Calculated properties

With r²SCAN with independent particles and HSE06's gap, at 193 nm, we obtain for RbSb(BF$_{4}$)F$_{3}$ in P2$_{1}$3 (gap: HSE06, wavelength: 193, thickness: 500) a refractive index at 193 nm (for photon energies below the direct gap) of 1.67 and a refractive-index anisotropy Δn at 193 nm (when below the direct energy gap) of 0.000.